crystal  space group  method  volume [Å³ per atom]
Mg5Pb  R32  EAM (force field)  23.7